Calculations on Bi2Mg2Sr (space group P-3m1) with PBEsol yield a lowest q = 0 optical phonon frequency ν_opt (minus sign if imaginary) of 54.94 cm^-1, a lattice thermal conductivity at 300 K, averaged over x, y and z of 4.261 W m⁻¹ K⁻¹, an in-plane (⊥ c) lattice thermal conductivity at 300 K of 4.237 W m⁻¹ K⁻¹, a κ_ph ∥ c at 300 K of 4.310 W m⁻¹ K⁻¹ and an average lattice thermal conductivity of the isotopically pure crystal at 300 K of 4.288 W m⁻¹ K⁻¹.